First-principles data

A (0001)-oriented surface of Na1 S2 Tm1 [R-3m] (terminated by a half-occupied layer of Na, with S beneath, from the bulk band edges) was studied in HSE06 (remark: 4f levels left out), where its EA equals 0.36 eV.